DFT-HSE06 run on MgBe2(PO4)2 in P-4 finished: volume = 11.0 Å³/atom
DFT-r2SCAN run on LiCo3O4 in Pmn21, #31 finished: density = 4.68 g/cm³, energy above competing phases = 109 meV/atom, cohesive energy = 4.75 eV/atom, states at Fermi level = 0.55 per eV per atom
a test of r²SCAN+U's magnetic order (no splitting calculated) run on Li2FeF5 in C2/c, #15 finished: mean altermagnetic splitting in HSE06 = 0.000 eV
r²SCAN+rVV10 run on NaCo3O6 in C2/m, #12 finished: bulk modulus = 83 GPa
DFT-HSE06 run on Cs3LiPb5 in I4mm, #107 finished: calculated least direct gap = 1.22 eV
DFT-r2SCAN run on K(AsF6)Kr2 in Fm-3m, #225 finished: density = 3.34 g/cm³, energy above competing phases = 44 meV/atom, cohesive energy = 2.98 eV/atom
r²SCANh run on Lu3Hf4Nb3O20 in P-1, #2 finished: calculated least direct gap = 5.04 eV, energy above competing phases = 23 meV/atom
DFT-HSE06 run on NbVF6 in R-3 finished: calculated band gap = 1.44 eV
r²SCAN+U run on Cs7Na5Ce4F24 in R3m finished: energy of formation = -3.54 eV/atom
DFT-PBEsol run on TiMnH4 in I41/amd, #141 finished: calculated band gap = 0.00 eV
DFT-r2SCAN run on Ti4WSi3 in I4/mcm, #140 finished: energy of formation = -0.73 eV/atom
a fit to the RPA's screening (on r²SCAN's bands) run on Ga2TeS2 in I41md, #109 finished: inverse range of the screening = 1.21 Å⁻¹